DFT results

| Formula | Space group | System | Theory | Result |
|---|---|---|---|---|
| monoclinic Y2HfTiO7 | C2/m, monoclinic | ordered C2/m structure with 100% unlike-atom pairs | DFT (PBE) | volume 15.7 Å³ per atom |
| trigonal CdHgSSe | P3m1, trigonal | (0001) biaxial strain, ε = +1% | MACE-MPA-0 (machine-learned potential) | volume 29.0 Å³ per atom |
| orthorhombic Hf2Ti2CrN5 | Imm2, orthorhombic | - | DFT (PBEsol) | formation energy -1.59 eV per atom |
| tetragonal BaSrNb2O6 | P4/mmm, tetragonal | (001) plane strained biaxially by -2.25%, remaining dimensions unchanged | DFT (PBEsol) | mean distance to the nearest neighbour 2.152 Å; shortest distance from Nb to its first shell of neighbours 1.980 Å; longest distance from Nb to its first shell of neighbours 2.055 Å |